Simulation summary

Calculations on Li₂KCsSe₂ (space group P4mm) with LDA yield a formation enthalpy of -1.4 eV/atom.
With PET-OMat-S (machine-learned potential), we obtain for Hf2BiN (space group P63/mmc) (remark: doubtful: it relaxed to a cell whose proportions differ from the given one's by over 8%) a formation enthalpy of -0.8 eV/atom.
With r2SCAN, we obtain for YZrAl (space group P4/nmm) a formation enthalpy of -0.3 eV/atom.
Calculations on Ca₄B₂O₆BrCl (space group P3m1) with r2SCAN+D3(BJ)-ATM yield a formation enthalpy of -3.0 eV/atom.